With r2SCAN molecular dynamics, we obtain for the recoil ejection of W from the surface of clean (100) surface of tungsten (topmost W, 9-fold coordinated to W atoms of the surface, recoiling along the outward normal with an initial 8.911 eV, lateral cell area 0.80 nm², 0 K, single MD trajectory) a backward pull on the W atom 192.06 fs into the trajectory of 0.83 eV/Å and a backward pull on the W atom 246.06 fs into the trajectory of 0.43 eV/Å.